Calculated properties

La8Si5As (I-4), neutral Si vacancy (site 1 of 2), 28-atom cell by HISS → electronic DOS in a window of about ±0.4 eV centered on the Fermi energy 0.669 states/eV per atom
La6Ir2CoAu (R3), Mn substituting for Ir (next to 1 Co and 6 La), 1 in 6 by PBEsol → electronic DOS in a window of about ±0.4 eV centered on the Fermi energy 0.893 states/eV per atom, spin polarization near the Fermi level -7.95 %, total spin magnetic moment of the cell 2.367 μB, largest atomic spin magnetic moment 2.724 μB
ordered Hf₀.₂₅Zr₀.₇₅Sb₀.₅As₀.₅ (P3m1), neutral native Sb interstitial (Sbᵢ), 32 atoms/cell by HSE06 → electronic DOS in a window of about ±0.4 eV centered on the Fermi energy 0.325 states/eV per atom
Ca₄LiSc₃ (Cmmm) by HSE06 → electronic DOS in a window of about ±0.4 eV centered on the Fermi energy 1.169 states/eV per atom, isotropic shear modulus μ (Hill approximation) 7.77 GPa, VRH Young's modulus 21.18 GPa, maximum phonon frequency at Γ (simulation cell) 241.2 cm-1, Poisson's ratio (Hill) 0.362, longitudinal wave speed cL in a polycrystal 4.323 km s⁻¹